DFT results

L12 Pt₃Zn by GGA-PBE → K0 215 GPa